With HSE, we obtain for a Si dopant on a Ge site (Si_Ge) in Ge4Se3S in P-1, #2 (an ordered alloy, on the 2i site with 1 S + 2 Se neighbours at a mean 2.53 Å, with the pure elements as reservoirs) (remark: not checked against measurements) a defect formation enthalpy with the Fermi energy at midgap of 0.41 eV, a stable charge state q at midgap EF of 0.00 e and a charge-state 0 formation energy (EF at the VB maximum) of 0.41 eV. With HSE, we obtain for an In dopant on a Zn site (In_Zn) in MgZn7Se8 in F-43m, #216 (an ordered alloy, on the 4b site with 4 Se neighbours at a mean 2.47 Å, with the pure elements as reservoirs) (remark: not checked against measurements) a defect formation enthalpy with the Fermi energy at midgap of 0.50 eV, a stable charge state q at midgap EF of 1 e and a charge-state +1 formation energy (EF at the VB maximum) of -0.75 eV. Calculations on Fe on Bi's site in BiSbTe3 in P2/m (an ordered alloy, with the pure elements as reservoirs) with rev-vdW-DF2 with HSE06 band edges (remark: an unsure finite-size correction; not checked against measurements) yield a defect formation enthalpy with the Fermi energy at midgap of 1.33 eV and a stable charge state q at midgap EF of -1 e. With HSE, we obtain for a W dopant on a Sn site (W_Sn) in zinc orthostannate in P4_122, #91 (with the pure elements as reservoirs) (remark: a hybrid suits this metal reservoir poorly; not checked against measurements) a defect formation enthalpy with the Fermi energy at midgap of -2.43 eV, a stable charge state q at midgap EF of 2 e, a charge-state +2 formation energy (EF at the VB maximum) of -5.74 eV and a charge-state +1 formation energy (EF at the VB maximum) of -3.06 eV. Calculations on a Co interstitial (Co_i) in B-niobium pentoxide (with the pure elements as reservoirs) with rev-vdW-DF2 with HSE06 band edges (remark: a lower state may be missing; not checked against measurements) yield a defect formation enthalpy with the Fermi energy at midgap of -1.36 eV and a stable charge state q at midgap EF of 3 e. With HSE, we obtain for Pt on Y's site in YAl3N4 in Cm (an ordered alloy, with the pure elements as reservoirs) (remark: a hybrid suits this metal reservoir poorly; not checked against measurements) a defect formation enthalpy with the Fermi energy at midgap of 5.40 eV, a stable charge state q at midgap EF of 0.00 e, a charge-state +2 formation energy (EF at the VB maximum) of 3.47 eV, a charge-state +1 formation energy (EF at the VB maximum) of 3.98 eV, a charge-state 0 formation energy (EF at the VB maximum) of 5.40 eV and a charge-state -1 formation energy (EF at the VB maximum) of 7.43 eV. Calculations on P on Cd's site in zinc-blende CdTe in F-43m (with the pure elements as reservoirs) with rev-vdW-DF2 with HSE06 band edges (remark: not checked against measurements) yield a defect formation enthalpy with the Fermi energy at midgap of 2.40 eV and a stable charge state q at midgap EF of 1 e. Calculations on a Ta dopant on an Al site (Ta_Al) in GaAl3P4 in P-43m, #215 (an ordered alloy, with the pure elements as reservoirs) with HSE (remark: a hybrid suits this metal reservoir poorly; not checked against measurements) yield a defect formation enthalpy with the Fermi energy at midgap of 2.51 eV, a stable charge state q at midgap EF of 1 e, a charge-state +2 formation energy (EF at the VB maximum) of 0.80 eV, a charge-state +1 formation energy (EF at the VB maximum) of 1.36 eV and a charge-state 0 formation energy (EF at the VB maximum) of 2.62 eV.